Calculated properties

[HSE06 ΔSCF on r²SCAN+rVV10 geometries] ZrO₂(1̄11) (monoclinic, hydroxylated, bridging OH at 4.5 nm⁻²), N atom (in C10H31N5Ta; bonded to 2 C and Ta; one of 4 alike) of reacted Ta(NMe2)5 (turned into C10H31N5Ta (with H from the slab, on O)), areal coverage of 0.75 per square nanometer (remark: not checked against measurements; other products may be lower): N 1s binding energy shift with respect to N bonded to 2 C and Ta in gaseous pentakis(dimethylamido)tantalum, average of 5 such atoms = -0.37 eV
[PBEsol ΔSCF on r²SCAN geometries] h-BN (P63/mmc), Al on B's site next to B on N's site, at the measured lattice, charge -2, atom: N with 2 B at 1.41 Å and 1 Al at 1.77 Å, 1.8 Å from the defect (remark: such values missed their lab check): N 1s XPS chemical shift relative to the defect-free host = -2.72 eV
[r²SCAN ΔSCF on r²SCAN+rVV10 geometries] non-crystalline HfO₂ carrying 6.7 fluorine atoms per nm² of surface, N atom (bonded to 3 Si, and to Hf of the surface) of intact adsorbed trisilylamine, areal coverage of 0.84 per square nanometer (remark: not checked against measurements; one small patch, and a learned potential made the glass; the surface is metastable, as it has a lower form): ΔEB(N 1s) relative to N bound to 3 Si in SiH₃(NSi₂H₆)(g) = 0.64 eV, N 1s initial-state shift vs. N bound to 3 Si in SiH₃(NSi₂H₆)(g) = 1.94 eV, final-state contribution to the N 1s core-level shift relative to N bonded to 3 Si in gas-phase SiH₃(NSi₂H₆) = -1.30 eV
[PBEsol ΔSCF on HSE06 geometries] SiO₂ film on Si₃N₄, N atom (bonded to 2 Si at 1.73 to 1.76 Å and 1 P at 1.76 Å; bonded to the added P; 1.9 Å into the amorphous Si3N4 from the interface) at a Si dangling bond (backed by three N) with P in place of the Si (charge 0; 2.1 Å into the amorphous Si3N4 from the interface) in a stack (remark: atoms' shifts narrowly missed their lab check; one small model of the interface): N 1s binding energy shift with respect to the same atom without the defect = 0.01 eV, initial-state term of ΔEB(N 1s) relative to the same atom in the defect-free model = 0.19 eV, final-state (screening) contribution to the N 1s binding energy shift relative to the same atom in the defect-free structure = -0.18 eV
[PBEsol ΔSCF on r²SCAN+rVV10 geometries] GaN(10-10), with one NH2 on each top Ga and one H on each top N, N atom (in H3N2; bonded to H and N, and to Ga of the surface; accepting an H bond from N) of the adsorbed product of the step NH2* + N2H4 → NHNH2* + NH3, coverage 1.01 per nm² (remark: not checked against measurements; the product may have lower forms): N 1s BE shift (reference: N attached to N and 2 H in N₂H₄ vapor) = -3.15 eV
[r²SCAN ΔSCF on r²SCAN+rVV10 geometries] (101) face of alpha-cristobalite (SiO₂) bearing 4.9 fluorine atoms per square nanometer, N atom (bonded to 2 H and N, and to Si of the surface) of intact adsorbed N2H4, areal coverage of 0.61 per square nanometer (remark: not checked against measurements): N 1s BE shift (reference: N attached to N and 2 H in N₂H₄ vapor) = 2.06 eV, initial-state contribution to the N 1s core-level shift relative to N bonded to 2 H and N in gas-phase N₂H₄ = 3.23 eV, N 1s final-state shift vs. N with 2 H and one N as nearest neighbors in N₂H₄ vapor = -1.17 eV
[HSE06 ΔSCF] Al₀.₂₅Ga₀.₇₅N grown pseudomorphically on GaN(0001), N atom (bonded to 1 Al at 1.90 Å and 3 Ga at 1.94 to 1.97 Å; 3.2 Å from the defect's centre; 1.6 Å into the Al0.25Ga0.75N from the interface at the N face (000-1) of GaN) at an N vacancy (charge +1; 1.6 Å into the Al0.25Ga0.75N from the interface at the N face (000-1) of GaN) in a stack (remark: atoms' shifts narrowly missed their lab check; one small model of the interface; the alloy is an ordered stand-in; includes this model's interface dipole): ΔEB(N 1s) with respect to the mean EB inside the GaN without the defect = 0.28 eV
[r²SCAN ΔSCF] rhombohedral lanthanum aluminium oxide, Vac_O–N_O pair, charge +3, atom: N with 1 O at 1.64 Å, 2 Al at 1.87 to 2.21 Å and 4 La at 2.61 to 3.00 Å, part of the defect (remark: such values missed their lab check): N 1s BE shift referenced to the nitrogen-on-oxygen defect with charge -1 = 3.82 eV, N 1s initial-state CLS vs. N_O (q = -1) = 3.68 eV, N 1s XPS shift due to final-state effects (referenced to nitrogen substituting for oxygen in the -1 charge state) = 0.14 eV
[PBEsol ΔSCF on HSE06 geometries] Si₃N₄/Si(001) interface, N atom (bonded to 3 Si at 1.67 to 1.73 Å; 4.3 Å from the defect's centre; 3.7 Å into the amorphous Si3N4 from the other interface) at interstitial H (charge -1; 4.6 Å into the amorphous Si3N4 from the interface) in a stack (remark: atoms' shifts narrowly missed their lab check; one small model of the interface): N 1s core-electron binding energy shift (ΔCEBE), zeroed at the interior average of the amorphous Si₃N₄ film without the defect = -0.65 eV, nitrogen 1s chemical shift excluding final-state screening, referred to the average photoemission line inside the amorphous Si₃N₄ film without the defect = -0.76 eV, final-state contribution to the N 1s core-level shift relative to the mean line inside defect-free amorphous Si₃N₄ = 0.11 eV
[r²SCAN ΔSCF on HSE06 geometries] Al2O3 on GaN(0001), N atom (bonded to 3 Ga at 1.83 to 1.85 Å; 2.2 Å from the defect's centre; 1.3 Å into the GaN from the interface at the Ga face (0001) of GaN) at a Ga vacancy (charge -3; 3.4 Å into the GaN from the interface at the Ga face (0001) of GaN) in a stack (remark: atoms' shifts narrowly missed their lab check; one small model of the interface; the glass has partly ordered; includes a wider rearrangement of the stack): ΔEB(N 1s) with respect to the mean EB inside the GaN without the defect = -2.21 eV
[r²SCAN ΔSCF on r²SCAN+rVV10 geometries] bare Pt(111), N atom (in NH2; bonded to 2 H, and to 2 Pt of the surface) of the adsorbed product of the step NH3 → NH2* + H* (NH3 dissociates at a bond to H), coverage 0.94 per nm² (remark: not checked against measurements; the program warned about the relaxation's electronic state; the product may have lower forms): shift in N 1s core ionisation energy (binding energy plus adsorbate-free surface work function) relative to nitrogen attached to 3 H in NH₃ gas = -1.41 eV, N 1s binding-energy shift excluding final-state relaxation, with the pre-adsorption surface work function added (reference: N bonded to 3 H in gas-phase NH₃) = 3.55 eV, final-state (FS) term of the N 1s CLS (ref. N bound to 3 H in NH₃ gas, adsorbate-free surface WF added) = -4.96 eV
[PBEsol ΔSCF on r²SCAN geometries] C (Fd-3m), N on C's site next to Sn on C's site, charge -1, atom: N with 2 C at 1.35 Å and 1 Sn at 1.84 Å, part of the defect (remark: such values missed their lab check; one k-point can split like atoms by about 0.3 eV): N 1s BE shift referenced to the nitrogen-on-carbon defect with charge +1 = -7.04 eV
[r²SCAN ΔSCF] ZrSiO4 (I41/amd), N on O's site next to a vacancy of O, charge +3, atom: N with 1 O at 1.56 Å, 1 Si at 1.81 Å and 2 Zr at 2.25 to 2.38 Å, part of the defect (remark: such values missed their lab check): N 1s BE shift referenced to the nitrogen-on-oxygen defect with charge -1 = 5.09 eV, N 1s initial-state CLS vs. N_O (q = -1) = 4.87 eV, N 1s XPS shift due to final-state effects (referenced to nitrogen substituting for oxygen in the -1 charge state) = 0.22 eV
[r²SCAN ΔSCF on r²SCAN+rVV10 geometries] bare Ge(100), with buckled dimers (p(2×2)), N atom (bonded to 3 Si, and to Ge of the surface) of intact adsorbed trisilylamine, coverage 0.78 per nm² (remark: not checked against measurements; at best metastable, as a reacted form is lower): ΔEB(N 1s) relative to N bound to 3 Si in SiH₃(NSi₂H₆)(g) = -0.30 eV, N 1s initial-state shift vs. N bound to 3 Si in SiH₃(NSi₂H₆)(g) = 2.01 eV, final-state contribution to the N 1s core-level shift relative to N bonded to 3 Si in gas-phase SiH₃(NSi₂H₆) = -2.31 eV
[HSE06 ΔSCF on r²SCAN geometries] aluminium nitride, Hf_Al–Ge_Al pair, charge -2, atom: N with 3 Al at 1.78 to 1.95 Å and 1 Hf at 2.01 Å, 2.0 Å from the defect (remark: such values missed their lab check): N 1s XPS chemical shift relative to the defect-free host = -2.59 eV
[PBEsol ΔSCF on r²SCAN geometries] cubic Y2O3 (Ia-3), Hf on Y's site next to N on O's site, charge 0, on the Y site with 6 O at 2.25 to 2.33 Å, atom: N with 1 Hf at 2.03 Å and 3 Y at 2.27 to 2.35 Å, part of the defect (remark: such values missed their lab check): N 1s BE shift referenced to the nitrogen-on-oxygen defect with charge -1 = 0.70 eV
[HSE06 ΔSCF] SiO₂/Al₀.₂₅Ga₀.₇₅N (polar faces), N atom (bonded to 1 Al at 1.90 Å and 3 Ga at 1.95 to 1.97 Å; 3.9 Å from the defect's centre; 5.9 Å into the Al0.25Ga0.75N from the interface at the N face (000-1) of Al0.25Ga0.75N) at interstitial H (charge -1; 4.5 Å into the Al0.25Ga0.75N from the interface at the N face (000-1) of Al0.25Ga0.75N) in a stack (remark: atoms' shifts narrowly missed their lab check; one small model of the interface): ΔEB(N 1s) with respect to the mean EB inside the Al₀.₂₅Ga₀.₇₅N without the defect = -0.30 eV
[RPBE ΔSCF on r²SCAN+rVV10 geometries] Mo(110) with one threefold-site O atom per two top-layer Mo atoms (2×1 periodicity), N atom (in C3H8N; bonded to 2 C, and to 2 Mo of the surface) of reacted Hf(NEtMe)4 (split into C9H24HfN3 (on Mo and O) and C3H8N (on Mo)), areal coverage of 0.55 per square nanometer (remark: not checked against measurements; other products may be lower): core-level N 1s binding-energy shift (relative to N bonded to 2 C and Hf in gaseous Hf(NEtMe)4, after adding the adsorbate-free surface's work function) = 0.37 eV
[PBEsol ΔSCF on HSE06 geometries] GaN(0001) with an overlayer of Al₂SiO₅, N atom (bonded to 1 Si at 1.71 Å and 3 Ga at 2.00 to 2.13 Å; bonded to the added Si; 1.5 Å into the GaN from the interface at the Ga face (0001) of GaN) at a Ga dangling bond (backed by three N) with Si in place of the Ga (charge +2; 1.4 Å into the GaN from the interface at the Ga face (0001) of GaN) in a stack (remark: atoms' shifts narrowly missed their lab check; one small model of the interface): N 1s binding energy shift with respect to the same atom without the defect = 1.74 eV, initial-state term of ΔEB(N 1s) relative to the same atom in the defect-free model = 1.74 eV, final-state (screening) contribution to the N 1s binding energy shift relative to the same atom in the defect-free structure = 0.00 eV
[PBEsol ΔSCF on HSE06 geometries] Si₃N₄/Al₀.₂₅Ga₀.₇₅N (polar faces), N atom (bonded to 1 N at 1.64 Å, 2 Si at 1.77 to 1.82 Å and 1 Ga at 2.06 Å; 2.7 Å from the defect's centre; 1.4 Å into the amorphous Si3N4 from the interface at the metal face (0001) of Al0.25Ga0.75N) at an N dangling bond (backed by two Si and one Ga) (charge +1; 1.3 Å into the amorphous Si3N4 from the interface at the metal face (0001) of Al0.25Ga0.75N) in a stack (remark: atoms' shifts narrowly missed their lab check; one small model of the interface; includes a wider rearrangement of the stack; includes this model's interface dipole): ΔEB(N 1s) with respect to the mean EB inside the Al₀.₂₅Ga₀.₇₅N without the defect = 1.86 eV, initial-state N 1s CLS vs. the mean line of the defect-free Al₀.₂₅Ga₀.₇₅N interior = 1.76 eV, core-hole relaxation part of the N 1s chemical shift with respect to the mean line inside the defect-free Al₀.₂₅Ga₀.₇₅N = 0.10 eV
[r²SCAN ΔSCF on r²SCAN+rVV10 geometries] bare anatase TiO2(101), N atom (bonded to 2 C and Si, and to Ti of the surface; one of 2 alike) of intact adsorbed SiH(NMe2)3, coverage 0.86 per nm² (remark: not checked against measurements; at best metastable, as a reacted form is lower): N 1s core-level shift (CLS) referenced to N with 2 C and one Si as bonded neighbors in the free tris(dimethylamino)silane (3DMAS) molecule = 0.85 eV, initial-state component of the N 1s chemical shift with respect to N with one Si and 2 C neighbours in tris(dimethylamino)silane vapour = 2.38 eV, screening part of the nitrogen 1s chemical shift, ref. N bound to 2 C and Si in gaseous 3DMAS = -1.53 eV
[r²SCAN ΔSCF] Cu2O (Pn-3m), Cl on O's site next to N on O's site, charge 0, atom: N with 5 Cu at 1.82 to 1.89 Å, part of the defect (remark: such values missed their lab check): N 1s BE shift referenced to the nitrogen-on-oxygen defect with charge -1 = 1.32 eV, N 1s initial-state CLS vs. N_O (q = -1) = 1.25 eV, N 1s XPS shift due to final-state effects (referenced to nitrogen substituting for oxygen in the -1 charge state) = 0.07 eV
[HSE06 ΔSCF on r²SCAN+rVV10 geometries] hydroxylated hexagonal La₂O₃(0001) (10.0 OH/nm²), N atom (in C6H19N3OTa; bonded to 2 C and Ta) of the adsorbed product of the step O-Ta(NMe2)4* + H2O → O-Ta(NMe2)3(OH)* + HNMe2 (earlier: Ta(NMe2)5 binds at O-H and loses NMe2 as HNMe2), areal coverage of 0.83 per square nanometer (remark: not checked against measurements; one of several forms of this termination; the surface is metastable, as it has a lower form; the product may have lower forms; a little less sure, as it converged slowly): N 1s binding energy shift with respect to N bonded to 2 C and Ta in gaseous pentakis(dimethylamido)tantalum, average of 5 such atoms = -2.03 eV
[HSE06 ΔSCF on r²SCAN+rVV10 geometries] hydroxylated α-Al2O3(0001), with 15.3 bridging OH per nm², N atom (in C7H11NZr; bonded to 2 C and Zr; accepting an H bond from O) of the adsorbed product of the step O-H* + O-Zr(C5H5)(NMe2)2* → (O)2Zr(C5H5)(NMe2)* + HNMe2 (earlier: ZrCp(NMe2)3 binds at O-H and loses NMe2 as HNMe2), coverage 0.73 per nm² (remark: not checked against measurements; the product may have lower forms): nitrogen 1s core-level binding-energy shift relative to gas-phase CpZr(NMe2)3 N bonded to 2 C and Zr, averaged over 3 atoms = -1.26 eV